Simulation summary

When TiIrGa (P63/mmc) is calculated with DFT (PBEsol), the lowest optical phonon at the zone centre (negative if imaginary) is 44.47 cm⁻¹.

When Cu2CaSiSSe3 (Cm) is calculated with PBE0, the calculated band gap is 3.08 eV.

We ran hybrid DFT (HSE06) on Bi3O4At (P4/mmm) and found that its formation energy is -1.13 eV/atom.

We ran r2SCAN+rVV10 on CaCoGe (P4/nmm) (at 6 GPa) and found that its density of states within about 0.2 eV of the Fermi level is 0.548 states/eV per atom.

When In6As5Sb (P3m1) is calculated with DFT (PBEsol), the elastic constant C44 is 21.90 GPa, the Poisson's ratio (Hill average) is 0.300, the Vickers hardness (empirical estimate) is 3.677 GPa, the longitudinal speed of sound in a polycrystal is 3.900 km/s, the transverse speed of sound in a polycrystal is 2.084 km/s and the elastic Debye temperature is 224.9 K.

We ran DFT (LDA) on CoRh3Sb4S4 (R3) (fixed CoRh3As4S4 cell) and found that its calculated band gap is 0.81 eV.

When Zr3IrCoNiAl3 (P-62m) is calculated with hybrid DFT (HSE06), the calculated band gap is 0.00 eV.

When C32H34N2O2S2 (P-1) (external pressure of 4.5 GPa) is calculated with HSE06+D3(BJ) (remark: doubtful), the hole mass (harmonic mean over directions) is 4.742 m_e.

When B2 SnTe is calculated with hybrid DFT (HSE06) (remark: doubtful: it includes the strain energy of another functional's geometry), the formation energy is 0.01 eV/atom. Experiment gives SnTe (Fm-3m) a formation enthalpy of -60.7 kJ/mol, or -0.315 eV/atom (298 K).

We ran DFT (PBEsol) on LaIr2Zn2 (I4/mmm) and found that its lowest optical phonon at the zone centre (negative if imaginary) is 29.48 cm⁻¹.

We ran r2SCAN+SOC on TiVRh (P2/c) (+3% biaxial strain in the (001) plane) and found that its calculated band gap is 0.00 eV.

When Rb2ZnGeSe4 (P4/nbm) is calculated with PBEsol+D3(BJ) (remark: doubtful: it includes the strain energy of another functional's geometry), the formation energy is -0.77 eV/atom.